Within PET-OMAD-S (machine-learned potential), a (11-20)-oriented surface of ordered In0.4Ga0.6As in R3m (6.2 Å thick) is found to have a surface energy σ of 0.6 J m⁻². Within GGA-PBEsol, antimony substituting for tin in Heusler TiFe2Sn (1 of 8 replaced) is found to have a lattice parameter a of 5.958 Å, an avg. dopant–NN distance (8 neighbors) of 2.561 Å and a ΔV/V (per-atom volumes) of -0.031 %. Within PET-OMat-S (machine-learned potential), V12SnGeSi2 in Fm-3 is found to have an atomic volume of 14 Å³/atom. Within GGA-PBEsol, an ultrathin sheet of CdNi3O4 is found to have a density of electronic states g(E) within roughly 0.4 eV on either side of the Fermi level of 0.743 states/eV per atom, a degree of spin polarisation around EF of -55.13 % and a highest spin magnetic moment among all atomic sites of 1.033 μB. Within GGA-PBE, ordered Ta0.5Nb0.5 in Cmmm is found to have a density of electronic states g(E) within roughly 0.2 eV on either side of the Fermi level of 1.350 states/eV per atom and an average Fermi velocity of 5.459 10⁵ m/s. A (10-10)-oriented surface of w-boron nitride in P63mc (11.0 Å thick) was studied in GGA-PBEsol, where its ionization energy equals 6.5 eV. A neutral cesium vacancy in Cs2Rb in Fmmm (27-atom supercell, Rb-rich conditions) was studied in GGA-PBEsol, where its ΔEf equals 0.3 eV. Within r²SCAN, a (11-20)-oriented surface of SrCu2Ga in R-3m (6.4 Å thick) is found to have a density of electronic states g(E) within roughly 0.2 eV on either side of the Fermi level of 0.633 states/eV per atom. Within HSE06@PBE, a neutral oxygen vacancy (3-fold site) in polar orthorhombic zirconium oxide (24-atom supercell) is found to have a calculated maximum gap around the Fermi energy of 3.718 eV and a calculated gap between the highest occupied and lowest unoccupied levels of 1.715 eV. When undoped ZrO2 (phase not stated) is measured, the band gap is 5.83 eV. Within r²SCAN, titanium substituting for zirconium in C15 ZrV2 (x_Ti = 25%) is found to have a lattice parameter a of 7.286 Å, an avg. dopant–NN distance (16 neighbors) of 3.009 Å and a ΔV/V (per-atom volumes) of -2.023 %. A (11-20)-oriented surface of aluminium monoxycarbide in R3m (9.7 Å thick) was studied in GGA-PBEsol, where its surface energy σ equals 1.4 J m⁻². Within GGA-PBE, a (1 0 0)-oriented surface of LaAl4 in I4/mmm (8.7 Å thick) is found to have an E_vac − EF of 3.8 eV.